{"compound": "Fe6AlSi", "space_group": "P4/mmm", "method": "r2SCAN meta-GGA", "volume [Å³/atom]": 11.8}